Within r2SCAN meta-GGA, CuCrZrS4 [Cm, no. 8] (temperature: 300 K) is found to have a v_median of heat carriers along the axis of smallest κ of 2.0 km/s and a median lifetime of the phonons responsible for heat conduction along the hardest heat-flow direction of 32 ps.